DFT results

formula, symmetry, functional, result
YTiB4, P6/mmm, HSE12, electronic density of states near the Fermi level (within about 0.2 eV) 0.192 states/eV per atom; modulus of rigidity (Hill average) 233.2 GPa; E_Hill 515.7 GPa; stiffness matrix element C11 562.4 GPa; stiffness matrix element C12 33.35 GPa; stiffness matrix element C13 82.06 GPa
NbRuNiCu, No. 47, r²SCAN, cell volume per atom 13.2 Å³/atom